| Formula | Case | Method | Remark | ΔE_seg, most stable site, referenced to the like site in bulk RuAl (negative for binding) [eV] |
|---|---|---|---|---|
| interstitially dissolved F at the Σ3 (112)[1-10] symmetric tilt grain boundary in CsCl-type RuAl | solute coverage 1.15 atoms/nm² | DFT (PBEsol) | not checked against measurements | -1.31 |